crystal  space group  case  experimental value  theory  remark  result
hexagonal CsLi$_2$CuS$_2$  P$\bar{6}$m2, #187  -  -  PET-OMat-S (machine-learned potential)  without LO-TO splitting  highest-frequency Γ mode without LO–TO splitting 299 cm^-1
tetragonal LaScNb$_2$O$_8$  I$\bar{4}$, #82  uniaxial strain ε = +3% along [001]  -  DFT-PBEsol  -  unit cell dimension a 5.153 Å; unit cell dimension c 11.24 Å; ρ$_{calc}$ 5.536 g cm⁻³; average nearest-neighbour interatomic distance 1.946 Å; shortest Nb–X distance (X in the first shell) 1.871 Å; longest center-to-vertex distance in the Nb coordination polyhedron 1.875 Å
monoclinic HfTiI$_8$  P2, #3  uniaxial strain ε = +0.5% along [100]  -  DFT-PBE  -  directional harmonic mean hole mass ⟨1/m$_h$*⟩⁻¹ 0.640 m0
orthorhombic ZnSiO$_3$  Pnma, #62  -  ZnSiO3 (phase not stated): formation enthalpy -1260 kJ/mol (298 K)  DFT-PBEsol  -  formation energy -2.11 eV/atom
NiAuSn6Bi2  C2  -2.25% biaxial strain in the (010) plane  -  DFT-PBEsol  -  longest center-to-vertex distance in the Ni coordination polyhedron 2.762 Å; lattice strain perpendicular to the (010) planes 2.251 %
trigonal AlB$_2$As$_3$  P3m1, #156  -  -  DFT (r2SCAN)  doubtful: it includes the strain energy of another functional's geometry  formation energy 0.22 eV/atom
trigonal SnSi$_5$  P3m1, #156  -  -  DFT (LDA)  -  mean atomic volume 21.9 A^3/atom
MnFeCo3Ni3  P-4m2  +2% biaxial strain in the (001) plane  -  SevenNet-0 (machine-learned potential)  -  elastic strain energy 3.548 meV atom⁻¹; average of the two in-plane principal stresses (tension taken as positive) 2.440 GPa
rhombohedral ScSb$_3$Se$_4$Te$_2$  R3m, #160  uniaxial strain ε = +1% along [0001]  -  DFT (LDA)  doubtful: the gap is so narrow that the bands may be inverted  directional harmonic mean hole mass ⟨1/m$_h$*⟩⁻¹ 0.113 m0
monoclinic PtNi$_3$SiGe$_3$  Pm, #6  -3.6% (001) biaxial strain, out-of-plane dimension fixed  -  PET-OMat-S (machine-learned potential)  -  elastic strain energy 42.32 meV atom⁻¹; average of the two in-plane principal stresses (tension taken as positive) -14.60 GPa
GaTe  -  sheet, +2.4% biaxial strain in its plane  -  DFT-PBE  -  E$_{vac}$ − E$_{CBM}$ 4.12 eV
rhombohedral RuNiSi$_4$  R$\bar{3}$m, #166  at 4 GPa  -  vdW-DF-cx  -  electronic DOS in a window of about ±0.2 eV centered on the Fermi energy 0.340 states/eV per atom